AgPd2Sr2 in P4/mbm, no. 127, (100) surface plane, 18.5 Å film; TM; calculated VBM–CBM gap 0.00 eV